When CaIr2Al2 (space group #129) is calculated with DFT-r2SCAN, the resistivity times mean free path along worst axis is 47.1 ×10⁻¹⁶ Ω m².
We ran DFT-r2SCAN on Y2Ag2In3 (space group #12) and found that its resistivity times mean free path along worst axis is 27.3 ×10⁻¹⁶ Ω m².
When Au3InSn (space group #59) is calculated with DFT-r2SCAN, the resistivity times mean free path along worst axis is 14.1 ×10⁻¹⁶ Ω m².
We ran DFT-r2SCAN on Sr4RhAg (space group #15) and found that its resistivity times mean free path along worst axis is 49.5 ×10⁻¹⁶ Ω m².
We ran DFT-r2SCAN on Nb2Fe3Zn (space group #194) and found that its resistivity times mean free path along worst axis is 21.2 ×10⁻¹⁶ Ω m².
We ran DFT-r2SCAN on BaRuZnP (space group #129) and found that its resistivity times mean free path along worst axis is 89.6 ×10⁻¹⁶ Ω m².
When MgPd3Zn3 (space group #166) is calculated with DFT-r2SCAN, the resistivity times mean free path along worst axis is 13.3 ×10⁻¹⁶ Ω m².
When Sr3Tl2Pb (space group #65) is calculated with DFT-r2SCAN, the resistivity times mean free path along worst axis is 21.1 ×10⁻¹⁶ Ω m².
We ran DFT-r2SCAN on Y2FeCo2 (space group #71) and found that its resistivity times mean free path along worst axis is 25.3 ×10⁻¹⁶ Ω m².
We ran DFT-r2SCAN on Y2Cu2Zn15 (space group #166) and found that its resistivity times mean free path along worst axis is 17.9 ×10⁻¹⁶ Ω m².
When Ba4SbI3 (space group #13) is calculated with r²SCAN+rVV10, the resistivity times mean free path along worst axis is 35.3 ×10⁻¹⁶ Ω m².
When LaPt2Ga5 (space group #71) is calculated with DFT-r2SCAN, the resistivity times mean free path along worst axis is 22.8 ×10⁻¹⁶ Ω m².
We ran DFT-r2SCAN on Sr2Pd6SnAs (space group R-3m) and found that its resistivity times mean free path along worst axis is 35.1 ×10⁻¹⁶ Ω m².
When La2RhPdP2 (space group #187) is calculated with DFT-r2SCAN, the resistivity times mean free path along worst axis is 471 ×10⁻¹⁶ Ω m².
When Zr2Rh2In3 (space group #12) is calculated with DFT-r2SCAN, the resistivity times mean free path along worst axis is 33.8 ×10⁻¹⁶ Ω m².
We ran DFT-r2SCAN on Ba6Sr5Mg (space group #71) and found that its resistivity times mean free path along worst axis is 117 ×10⁻¹⁶ Ω m² and its spin polarisation of current is -10 %.
We ran DFT-r2SCAN on InTa3S6 (space group #193) and found that its resistivity times mean free path along worst axis is 247 ×10⁻¹⁶ Ω m².
We ran DFT-r2SCAN on La3CuGe (space group C2/m) and found that its resistivity times mean free path along worst axis is 44.3 ×10⁻¹⁶ Ω m² and its spin polarisation of current is 18 %.
When molybdenum(IV) telluride (space group #12) is calculated with r²SCAN+rVV10, the resistivity times mean free path along worst axis is 238 ×10⁻¹⁶ Ω m².
When Ca3Ir2C (space group #15) is calculated with DFT-r2SCAN, the resistivity times mean free path along worst axis is 60.1 ×10⁻¹⁶ Ω m².
We ran DFT-r2SCAN on Sr6PtAu2 (space group P21/c) and found that its resistivity times mean free path along worst axis is 48.6 ×10⁻¹⁶ Ω m².
When Fe5Rh6Ge (space group #10) is calculated with DFT-r2SCAN, the resistivity times mean free path along worst axis is 25.8 ×10⁻¹⁶ Ω m² and the spin polarisation of current is 68 %.
When K3Tl2S4 (space group #15) is calculated with r²SCAN+rVV10, the resistivity times mean free path along worst axis is 296 ×10⁻¹⁶ Ω m².
When Zr4Nb2C3Bi3 (space group #15) is calculated with DFT-r2SCAN, the resistivity times mean free path along worst axis is 29.7 ×10⁻¹⁶ Ω m².
When MgHf4In5 (space group #123) is calculated with DFT-r2SCAN, the resistivity times mean free path along worst axis is 35.1 ×10⁻¹⁶ Ω m².
We ran r²SCAN+rVV10 on SmYbSe3 (space group Cmcm) and found that its resistivity times mean free path along worst axis is 364 ×10⁻¹⁶ Ω m².
When Th2BeC2 (space group #139) is calculated with DFT-r2SCAN, the resistivity times mean free path along worst axis is 15.3 ×10⁻¹⁶ Ω m².
When YbTaH7 (space group #11) is calculated with DFT-r2SCAN, the resistivity times mean free path along worst axis is 377 ×10⁻¹⁶ Ω m².
We ran r²SCAN+rVV10 on Ba4AuI2Br (space group #10) and found that its resistivity times mean free path along worst axis is 63.1 ×10⁻¹⁶ Ω m².
When BaAg8As4 (space group I4/m) is calculated with DFT-r2SCAN, the resistivity times mean free path along worst axis is 80.7 ×10⁻¹⁶ Ω m².
When Ni6Rh5Pt (space group #71) is calculated with DFT-r2SCAN, the resistivity times mean free path along worst axis is 7.02 ×10⁻¹⁶ Ω m² and the spin polarisation of current is 23 %.
When Ba2RhBi6 (space group #164) is calculated with r²SCAN+rVV10, the resistivity times mean free path along worst axis is 38.0 ×10⁻¹⁶ Ω m².